Simulation summary

[r2SCAN meta-GGA] CoPd3Ni4 (I4/mmm), (1 0 0) facet, 5.5 Å thick: net magnetization = 0.8 Bohr magnetons per atom
[HSE06 hybrid DFT] Y6PtZn5 (Cmmm): average DOS within approximately ±0.4 eV of the Fermi level = 0.533 states/eV per atom
[r2SCAN meta-GGA] Pd4AuZn5 (P4/mmm): lattice parameter a = 2.898 Å, lattice parameter c = 17.01 Å
[r2SCAN meta-GGA] LiSnS2 (R-3m), (10-10) facet, 4.3 Å thick: average nearest-neighbor distance = 2.461 Å, distance between the top and bottom atomic planes of the slab = 3.686 Å, minimum nearest-neighbour distance = 2.343 Å
[vdW-DF3-opt1] Cd2HgZn2S5 (Cm), neutral vacancy on the Cd sublattice (site 2 of 2), supercell size: 30 atoms, reference: pure elements (remark: doubtful: it includes the strain energy of another functional's geometry): defect formation energy = 3.7 eV
[SevenNet-0 (machine-learned potential)] CsSrCaO6I (R3): formation energy from the elements = -1.8 eV/atom
[r2SCAN meta-GGA] V2Ru (P-3m1), neutral vacancy on the vanadium sublattice (next to 8 V), supercell of 36 atoms (remark: doubtful: the average over energy may be far from the value at the Fermi level itself, and can even change the other way): average DOS within approximately ±0.4 eV of the Fermi level = 0.712 states/eV per atom
[DFT-LDA] Ti2TaNbAl12 (P4/mmm): average DOS within approximately ±0.4 eV of the Fermi level = 0.306 states/eV per atom
[HSE12s] ScHf5C6 (C2/m), (010) surface, 4.9 Å film: work function Φ = 3.9 eV
[HSE06 hybrid DFT] Ti8CN4 (P-4m2), Mn substituting for Ti (site 1 of 4), 1 in 16 (remark: doubtful: the cell isn't fully relaxed): average DOS within approximately ±0.4 eV of the Fermi level = 0.314 states/eV per atom, spin polarization ratio near the Fermi energy = -1.93 %, M_tot per cell = 3.07 Bohr magnetons, maximum local spin moment = 3.854 Bohr magnetons
[vdW-DF3-opt1] HgZn2S2Se (R3m), (11-20) facet, 9.8 Å thick (remark: doubtful: it includes the strain energy of another functional's geometry): surface energy per unit area = 0.3 J/m^2
[r2SCAN meta-GGA] HfZr4C4 (I4/m), neutral C vacancy, 36-atom cell: average DOS within approximately ±0.4 eV of the Fermi level = 0.314 states/eV per atom
[BEEF-vdW] Pd7InBi2Te2 (I4/mmm), neutral vacancy on the Pd sublattice (10-fold site), supercell of 24 atoms: average DOS within approximately ±0.4 eV of the Fermi level = 0.446 states/eV per atom
[DFT (PBEsol)] Rb2TeSe2 (Cmc2_1): hole effective mass mh* harmonically averaged over directions = 0.492 mₑ, Voigt–Reuss–Hill shear modulus = 11.85 GPa, E_Hill = 29.39 GPa, Hill-averaged Poisson ratio = 0.239, polycrystalline longitudinal sound velocity = 2.753 km/s, speed of sound (shear waves, polycrystal) = 1.611 km/s
[PET-OMat-S (machine-learned potential)] MnP-type tungsten phosphide: formation energy from the elements = -0.4 eV/atom
[DD-RSH-CAM] Al7P6As (Imm2), Si-for-Al substitution (site 1 of 4), 1 in every 14 substituted: computed E_LUMO − E_HOMO = 0.000 eV